{"compound": "ScF3(100) at its sixfold site", "system": "reaction Sc* + F* + HI(g) → ScI* + HF(g) at a top Sc atom (originally bonded to 6 F), 1.62 nm² cell", "method": "rev-vdW-DF2//r2SCAN+rVV10", "remark": "not checked against measurements", "ΔE of ligand uptake [eV]": 0.30}
{"compound": "β-ZrF4(100) with one added ZrF4 unit", "system": "reaction ZrBr2* + F* + HBr(g) → ZrBr3* + HF(g) at the added Zr atom (originally bonded to 6 F), 1.54 nm² cell", "method": "rev-vdW-DF2//r2SCAN+rVV10", "remark": "not checked against measurements; a state may be metastable", "ΔE of ligand uptake [eV]": 0.14}
{"compound": "β-ZrF4(100) with one added ZrF4 unit", "system": "reaction Zr(NMe3)* + NMe3(g) → Zr(NMe3)2* at the added Zr atom (originally bonded to 6 F), 1.54 nm² cell", "method": "HSE06-D3(BJ)//r2SCAN+rVV10", "remark": "not checked against measurements", "ΔE of ligand uptake [eV]": -1.03}
{"compound": "(01-12) facet of InF₃", "system": "reaction In(acnac)2* + F* + Hacnac(g) → In(acnac)3* + HF(g) (acnac = 4-iminopent-2-en-2-olate) at a top In atom (originally bonded to 6 F), surface unit cell of 1.17 nm²", "method": "HSE06-D3(BJ)//r2SCAN+rVV10", "remark": "not checked against measurements; a state may be metastable; crowded by its periodic images", "ΔE of ligand uptake [eV]": 0.56}
{"compound": "HfF₄ in amorphous form", "system": "reaction Hf(C2H5)3* + F* + C2H6(g) → Hf(C2H5)4* + HF(g) at a top Hf atom (originally bonded to 6 F), surface unit cell of 1.39 nm²", "method": "HSE06-D3(BJ)//r2SCAN+rVV10", "remark": "not checked against measurements; one site of one small amorphous model", "ΔE of ligand uptake [eV]": 3.51}
{"compound": "(110) facet of CuCl", "system": "reaction Cu* + Cl* + Hacnac(g) → Cu(acnac)* + HCl(g) (acnac = 4-iminopent-2-en-2-olate) at a top Cu atom (originally bonded to 3 Cl), surface unit cell of 1.60 nm²", "method": "rev-vdW-DF2//r2SCAN+rVV10", "remark": "not checked against measurements; the whole slab distorted, so it may not be the real surface", "ΔE of ligand uptake [eV]": 0.43}
{"compound": "(11-20) facet of α-AlF₃", "system": "reaction Al(C2H5)* + F* + Zn(C2H5)2(g) → Al(C2H5)2* + ZnF(C2H5)(g) at a top Al atom (originally bonded to 5 F), surface unit cell of 1.39 nm²", "method": "RPBE//r2SCAN+rVV10", "remark": "not checked against measurements; a state may be metastable", "ΔE of ligand uptake [eV]": 2.21}
{"compound": "fluorinated monoclinic HfO2(-111), with 18.3 F per nm²", "system": "reaction HfH2* + F* + H2(g) → HfH3* + HF(g) at a top Hf atom (originally bonded to 6 F; already out on the surface, 6.3 Å from its lattice site), in a rebuilt form of the surface, 1.31 nm² cell", "method": "RPBE//r2SCAN+rVV10", "remark": "not checked against measurements; includes a rearrangement of the surface; the surface has many rebuilt forms, and lower ones may exist; the surface is metastable, as it has a lower form", "ΔE of ligand uptake [eV]": 1.35}
{"compound": "NiCl2(10-14) with one added NiCl2 unit", "system": "reaction Ni* + THF(g) → Ni(THF)* at the added Ni atom (originally bonded to 4 Cl), 1.44 nm² cell", "method": "rev-vdW-DF2//r2SCAN+rVV10", "remark": "not checked against measurements", "ΔE of ligand uptake [eV]": -1.17}
{"compound": "α-Al₂O₃(0001) slab with a fluorinated surface holding 10.2 F per nm²", "system": "reaction Al* + F* + HBr(g) → AlBr* + HF(g) at a top Al atom (originally bonded to 3 F and 3 O), 1.37 nm² cell of a rebuilt version of the surface", "method": "HSE06-D3(BJ)//r2SCAN+rVV10", "remark": "not checked against measurements; the surface has many rebuilt forms, and lower ones may exist", "ΔE of ligand uptake [eV]": -0.26}
{"compound": "rutile SnO₂(110) fluorinated to a coverage of 9.3 F atoms/nm²", "system": "reaction Sn(C2H5)3* + F* + C2H6(g) → Sn(C2H5)4* + HF(g) at a top Sn atom (originally bonded to 5 O and 1 F), surface unit cell of 1.29 nm²", "method": "HSE06-D3(BJ)//r2SCAN+rVV10", "remark": "not checked against measurements; a state may be metastable; sensitive to the slab's thickness", "ΔE of ligand uptake [eV]": 2.43}
{"compound": "six-coordinated surface site of GaF₃(01-12)", "system": "reaction Ga* + F* + SiBr4(g) → GaBr* + SiFBr3(g) at a top Ga atom (originally bonded to 6 F), surface unit cell of 2.01 nm²", "method": "RPBE//r2SCAN+rVV10", "remark": "not checked against measurements", "ΔE of ligand uptake [eV]": -0.67}